Computed values

ordered Mg₀.₅Hg₀.₅MnTe₂ (R3m); HLE17 (remark: not the ground state); largest spin moment on one atom 4.536 μB